Sc5CN4 (I4/m) was studied in DFT (PBEsol), where its V/N equals 11.4 Å3/atom.
Within DFT (PBEsol), tetragonal Sn6GaBi (P4/mmm, #123) is found to have a V/N of 26.0 Å3/atom.
Within HSE06+D3, monoclinic HgTeSe2 (C2/m, #12) is found to have a V/N of 27.9 Å3/atom.
Within HSE06 hybrid DFT, orthorhombic lithium hydroselenide (LiHSe) (Ama2, #40) is found to have a V/N of 18.4 Å3/atom.